Compound  Space group  Case  Theory  Result
orthorhombic MoZn3N4  Pmn2_1  -  the study of doping limits (r²SCAN+rVV10, against HSE06's band edges)  p-type Fermi level limit above Ev 0.90 eV; upper limit of the Fermi level under n-type doping, measured down from the CBM -0.02 eV; higher of the two doping limits, each measured into the gap from its band edge 0.90 eV
cubic SrZrO3  Pm-3m  -  DFT-HSE06  calculated bandgap 4.88 eV
tetragonal LuGe2  I4_1/amd  -  DFT-r2SCAN  magnetic moment per atom 0.00 μ_B/atom
K18Cd17As18  P-6m2  no spin  DFT-r2SCAN  cell volume per atom 30.2 Å³ per atom
tetragonal MgP2  P4_12_12  -  DFT-r2SCAN  cell volume per atom 23.0 Å³ per atom
monoclinic Nb9Li7O18  Cm  -  DFT-r2SCAN  largest site-resolved magnetic moment 0.28 Bohr magnetons; net magnetization 0.00 T; magnetic energy difference ΔE = E_other − EFM (lowest-energy other order) -9 meV per magnetic atom
delafossite CuAlO2  R-3m  (01-12) surface  DFT-r2SCAN  valence band maximum below the vacuum level 4.78 eV
trigonal Cu3CsS2  P-3m1  -  r²SCAN+rVV10  density 4.09 g cm⁻³; energy relative to competing phases 15 meV per atom; cohesive energy Ec 3.81 eV atom⁻¹
rhombohedral SnCs6O  R3m  -  r²SCAN+rVV10  rigidity modulus 1 GPa; tensile modulus 2 GPa
Fe8Ga  C2/m  (62-1) surface  DFT-r2SCAN  work function φ 3.77 eV
tetragonal MnGe2O6  P4_2/mnm  -  DFT-r2SCAN  density 5.88 g cm⁻³; energy relative to competing phases 6 meV per atom; cohesive energy Ec 4.99 eV atom⁻¹
(0001)-oriented hexagonal AlAg5 surface  P-62m  -  the study of adsorption in HSE06+D4 (starting from r²SCAN's structures)  HSE06+D4 adsorption energy of hydrogen -0.24 eV